Simulation summary

[r2SCAN meta-GGA] beta-Si3N4 [P63/m], C on Si's site next to interstitial H, charge -1: 3-atom average of the N net atomic charge (Bader) at 1.5 Å from the defect center = -1.85 e, 2-atom average of the Si net atomic charge (Bader) at 2.7 Å from the defect center = 3.07 e, atoms-in-molecules (AIM) charge of one nitrogen atom 2.7 Å from the defect's center = -2.31 e, 2-atom average of the Si net atomic charge (Bader) at 2.8 Å from the defect center = 3.08 e, atoms-in-molecules (AIM) charge of one nitrogen atom 2.9 Å from the defect's center = -2.21 e, 2-atom average of the Si net atomic charge (Bader) at 3.0 Å from the defect center = 3.07 e